r²SCAN predicts that L12 TiAl3 has an atomic volume of 15 Å3/atom.